vdW-DF-cx predicts that KAgF<sub>2</sub> (P6<sub>3</sub>/mmc, no. 194) (+1.5% biaxial strain in the (11-20) plane) has an energy relative to the unstrained cell of 1.377 meV/atom and a mean in-plane stress, positive in tension of 0.903 GPa. PET-OMAD-S (machine-learned potential) predicts that Mn<sub>2</sub>P (dimanganese phosphide) (I4/mcm, no. 140) (+3.6% shear strain between [001] and [110]) has an energy relative to the unstrained cell of 5.102 meV/atom and a shear stress of 4.436 GPa. GFN1-xTB (tight binding) gives Si<sub>3</sub>Ge<sub>2</sub>Sn (P3m1, no. 156) (-2.4% uniaxial strain along [0001]) an energy relative to the unstrained cell of 5.277 meV/atom and a uniaxial stress, positive in tension of -2.839 GPa. EAM (force field) gives Heusler TiCo<sub>2</sub>Al (+1% uniaxial strain along [110]) an energy relative to the unstrained cell of -0.184 meV/atom and a uniaxial stress, positive in tension of -0.222 GPa. PET-OMat-S (machine-learned potential) gives Ag<sub>2</sub>HgSiSe<sub>3</sub>Te (Cm, no. 8) (+1.5% biaxial strain in the (001) plane, other dimensions held) an energy relative to the unstrained cell of 3.470 meV/atom and a mean in-plane stress, positive in tension of 1.253 GPa. r²SCAN gives TiNiGe (Pnma, no. 62) (-2% uniaxial strain along [010]) an energy relative to the unstrained cell of 3.209 meV/atom and a uniaxial stress, positive in tension of -3.688 GPa. PET-OMAD-S (machine-learned potential) gives B1 silver(I) chloride (+1.6% uniaxial strain along [111], other dimensions held) an energy relative to the unstrained cell of 0.942 meV/atom and a uniaxial stress, positive in tension of 0.951 GPa. r²SCAN gives Sr<sub>5</sub>MgO<sub>6</sub> (C2/m, no. 12) (+1% biaxial strain in the (100) plane) an energy relative to the unstrained cell of 1.924 meV/atom and a mean in-plane stress, positive in tension of 1.909 GPa. PET-OMat-S (machine-learned potential) predicts that Pd<sub>5</sub>Sn<sub>7</sub> (I4mm, no. 107) (-3% uniaxial strain along [100]) has an energy relative to the unstrained cell of 5.368 meV/atom and a uniaxial stress, positive in tension of -2.659 GPa. MACE-MPA-0 (machine-learned potential) gives Ba<sub>2</sub>LaZrO<sub>6</sub> (C2/m, no. 12) (-1.6% uniaxial strain along [010]) an energy relative to the unstrained cell of 1.406 meV/atom and a uniaxial stress, positive in tension of -1.617 GPa. PET-OMat-S (machine-learned potential) gives FeGa<sub>2</sub>Te<sub>4</sub> (P-42m, no. 111) (-1.2% uniaxial strain along [001]) (remark: not the ground state) an energy relative to the unstrained cell of 0.311 meV/atom and a uniaxial stress, positive in tension of -0.269 GPa. r²SCAN predicts that Cd8S6SeTe (R3m) (-1% uniaxial strain along [0001]) has an energy relative to the unstrained cell of 0.549 meV/atom and a uniaxial stress, positive in tension of -0.646 GPa. PET-OMAD-S (machine-learned potential) gives AgAlS<sub>2</sub> (silver aluminium sulfide) (P3m1, no. 156) (+1% biaxial strain in the (10-10) plane, other dimensions held) an energy relative to the unstrained cell of 2.316 meV/atom and a mean in-plane stress, positive in tension of 2.037 GPa. r²SCAN predicts that tetragonal silicon disulfide (I-42d, no. 122) (+0.5% uniaxial strain along [100]) has an energy relative to the unstrained cell of 0.036 meV/atom and a uniaxial stress, positive in tension of 0.185 GPa. PBEsol+D3 predicts that InGaSTe (P-3m1, no. 164) (-1.5% biaxial strain in the (0001) plane, other dimensions held) has an energy relative to the unstrained cell of 4.177 meV/atom and a mean in-plane stress, positive in tension of -1.531 GPa. r²SCAN gives Al<sub>3</sub>GaP<sub>2</sub>As<sub>2</sub> (Amm2, no. 38) (-1.6% uniaxial strain along [100]) an energy relative to the unstrained cell of 2.304 meV/atom and a uniaxial stress, positive in tension of -2.148 GPa. r²SCAN gives ordered Mg<sub>0.25</sub>Cd<sub>0.75</sub>S (R3m, no. 160) (-4.5% biaxial strain in the (10-10) plane, other dimensions held) an energy relative to the unstrained cell of 45.70 meV/atom and a mean in-plane stress, positive in tension of -7.165 GPa. HSE06 gives rutile lead(IV) oxide (+2.4% biaxial strain in the (100) plane, other dimensions held) an energy relative to the unstrained cell of 16.70 meV/atom and a mean in-plane stress, positive in tension of 7.480 GPa. LDA predicts that argutite (germania) (+2% uniaxial strain along [110]) has an energy relative to the unstrained cell of 4.910 meV/atom and a uniaxial stress, positive in tension of 8.369 GPa. MACE-MPA-0 (machine-learned potential) predicts that tiemannite (mercuric selenide) (-1% uniaxial strain along [111]) has an energy relative to the unstrained cell of 0.512 meV/atom and a uniaxial stress, positive in tension of -0.521 GPa. MACE-MPA-0 (machine-learned potential) gives Ga<sub>2</sub>SeTe<sub>2</sub> (Imm2, no. 44) (+1% biaxial strain in the (001) plane) an energy relative to the unstrained cell of 1.049 meV/atom and a mean in-plane stress, positive in tension of 0.538 GPa. PBEsol gives coesite (silicon dioxide) (+1.2% biaxial strain in the (100) plane) an energy relative to the unstrained cell of 2.005 meV/atom and a mean in-plane stress, positive in tension of 2.277 GPa. r²SCAN predicts that InSnSb (P6<sub>3</sub>mc, no. 186) (-1.2% uniaxial strain along [0001]) has an energy relative to the unstrained cell of 0.475 meV/atom and a uniaxial stress, positive in tension of -0.529 GPa. PBEsol predicts that fluorite calcium fluoride (+2.25% shear strain between [110] and [001]) has an energy relative to the unstrained cell of 0.688 meV/atom and a shear stress of 0.738 GPa. r²SCAN predicts that AlIn<sub>3</sub>P<sub>3</sub>Sb (Pm, no. 6) (-2.4% uniaxial strain along [100]) has an energy relative to the unstrained cell of 2.778 meV/atom and a uniaxial stress, positive in tension of -1.365 GPa. PET-OMat-S (machine-learned potential) predicts that LaCu4In (F-43m) (+2% biaxial strain in the (001) plane) has an energy relative to the unstrained cell of 4.319 meV/atom and a mean in-plane stress, positive in tension of 1.976 GPa. optB88-vdW predicts that BaNiF<sub>6</sub> (barium hexafluoronickelate(IV)) (R-3m, no. 166) (+2% uniaxial strain along [1-100]) has an energy relative to the unstrained cell of 1.055 meV/atom and a uniaxial stress, positive in tension of 1.246 GPa. r2SCAN+SOC gives In<sub>2</sub>GaAs<sub>2</sub>Sb (P3m1, no. 156) (+1.6% uniaxial strain along [0001]) an energy relative to the unstrained cell of 2.203 meV/atom and a uniaxial stress, positive in tension of 1.534 GPa. PBEsol predicts that Rb2SeCl4IBr (I4mm) (+1.2% biaxial strain in the (110) plane) has an energy relative to the unstrained cell of 0.564 meV/atom and a mean in-plane stress, positive in tension of 0.235 GPa. PBEsol gives M'-type lutetium tantalate (+1.2% biaxial strain in the (100) plane) an energy relative to the unstrained cell of 2.689 meV/atom and a mean in-plane stress, positive in tension of 2.927 GPa. PBEsol gives RaS<sub>2</sub> (C2/c, no. 15) (-1.6% biaxial strain in the (001) plane) an energy relative to the unstrained cell of 2.338 meV/atom and a mean in-plane stress, positive in tension of -0.788 GPa. PET-OMat-S (machine-learned potential) predicts that IrPtSn<sub>4</sub> (P4/mmm, no. 123) (+1.6% biaxial strain in the (001) plane, other dimensions held) has an energy relative to the unstrained cell of 7.310 meV/atom and a mean in-plane stress, positive in tension of 3.121 GPa.